When the N interstitial solute at the 70° (10 6̄ 4̄ 1)/(8 6̄ 2̄ 9̄) asymmetric GB in hcp-Ru (site ranked 67 of 130 from the most stable by a learned potential, 0.99 solute atoms per nm²) is calculated with r2SCAN (remark: not checked against measurements), the solute energy relative to that at its most favourable site in bulk Ru (negative values indicate a segregation tendency) is -0.64 eV.